First-principles data

## ThNiAl in P31m, Pb substituting for Al, 1 in 9
GGA-PBEsol results
substitution energy: 0.71 eV

## Hf2Au2In in P42/mnm, Sn substituting for In, 1 in 8
r²SCAN results
substitution energy: 0.38 eV

## Ti₆CuAl₅ in Cmmm, orthorhombic, Hf dopant on a Ti site (next to 6 Al, 2 Cu and 4 Ti), 1 in 18
r2SCAN+SOC results
remark: doubtful: it includes the strain energy of another functional's geometry
substitution energy: 0.27 eV

## ZrSnS4 in Pmn21, In substituting for Sn, 1 in 4
LDA results
remark: doubtful: it includes the strain energy of another functional's geometry
substitution energy: 0.41 eV

## Cd₃HgZn₂S₆ in P3m1, trigonal, Al dopant on a Cd site (site 1 of 3), 1 in 12
r²SCAN results
substitution energy: -0.02 eV

## Pd₄In₃ in R-3, rhombohedral, Pb dopant on an In site, 1 in 12
GGA-PBEsol results
remark: doubtful
substitution energy: 0.85 eV

## HfS₃ in P2₁/m, monoclinic, Y dopant on a Hf site, 1 in 8
rVV10 results
remark: doubtful
substitution energy: 0.18 eV

## Mg₂Zn₆S₅Se₃ in P3m1, trigonal, Al dopant on a Zn site (site 3 of 6), 1 in 18
HSE06 results
remark: doubtful: it includes the strain energy of another functional's geometry
substitution energy: 1.36 eV

## MoSi2-type Au₂Al, Ag dopant on an Al site, 1 in 9
r²SCAN results
substitution energy: 1.05 eV

## β′-MoO3 in P21/c, Ru substituting for Mo (site 2 of 2), 1 in 8
MS1 results
remark: doubtful: it includes the strain energy of another functional's geometry
substitution energy: 5.63 eV

## Rb2MnCl4 in I4/mmm, Br substituting for Cl (next to 1 Mn), 1 in 16
r2SCAN+rVV10 results
remark: doubtful: it includes the strain energy of another functional's geometry
substitution energy: 0.31 eV

## Ba3Sr2In4 in P-3m1, Hf substituting for Sr, 1 in 8
PET-MAD-S 1.6 (machine-learned potential) results
substitution energy: 1.96 eV